We ran DFT-LDA on ordered NbS0.5SeTe0.5 [P3m1, #156] (+1% biaxial strain parallel to (0001), zero out-of-plane strain) and found that its electronic density of states near the Fermi level (within about 0.2 eV) is 0.972 states/eV per atom.

When MnFeCo2 [P4/mmm] is calculated with DFT (PBEsol), the electronic density of states near the Fermi level (within about 0.2 eV) is 0.525 states/eV per atom, the average electron speed at the Fermi level is 3.544 10⁵ m/s, the spin polarization around the Fermi energy is 43.91 % and the largest on-site spin moment is 2.862 μB.